Crystal & Symmetry & System & Theory & Result \\
\hline
SiTa$_{2}$ & #140 & (101) surface & DFT-r2SCAN & work function 4.0 eV \\
La3BiS6 & P21/m & - & r2SCAN+rVV10 & magnetic moment 0.0 μB/atom \\
Li2ZnI4 & I-4 & - & r2SCANh & magnetic moment 0.0 μB/atom \\
Tl2Cd3Te4 & P42/nnm & - & DFT-PBEsol & formation energy -0.3 eV/atom \\
Cu$_{3}$O$_{5}$Sr$_{2}$ & #65 & - & DFT-r2SCAN & density 5.63 g/cm³; cohesive energy 4.65 eV/atom \\
Lu2HfRe5Al & C2/m & - & DFT-r2SCAN & volume 18 Å³/atom \\
CdHgSe$_{2}$ & #122 & spin polarization neglected & r2SCAN+rVV10 & density 6.62 g/cm³; cohesive energy 2.30 eV/atom \\
AlLiP$_{2}$Sr & #14 & - & DFT-PBE & magnetic moment 0.0 μB/atom \\